cyclo[C(C(CH)(CH$_3$))CHCHC(CH$_2$)CHCH]* + O* → cyclo[C(C(C)(CH$_3$))CHCHC(CH$_2$)CHCH]* + OH* on Ru(0001)
functional: rev-vdW-DF2
remark: this method missed its lab check
activation barrier from the separately adsorbed reactants: 1.41 eV